First-principles data

compound & space group & system & functional & remark & smallest-magnitude principal value of the ¹¹⁹Sn hyperfine tensor [MHz] & A(¹¹⁹Sn) principal value (middle in magnitude) [MHz] & largest-magnitude ¹¹⁹Sn A-tensor principal component [MHz] \\
\hline
rutile tin dioxide & P4_2/mnm & Pd at the Sn position (PdSn), charge -1, spin 1/2, about C2h symmetry, nucleus: Sn with 6 O at 1.99 to 2.08 Å, 3.72 Å from the atom with the most spin, mean of 2 alike & HSE06 & rough, as it's sensitive to the k-mesh; the isotropic part lacks core polarization & -49.8 & -51.0 & -66.6 \\